Computed values

Crystal, Space group, Functional, V/N [A^3/atom]
cubic Ni3Pd, Fm-3m, PBE, 12.2
In2PSb, P3m1, r2SCAN, 30.3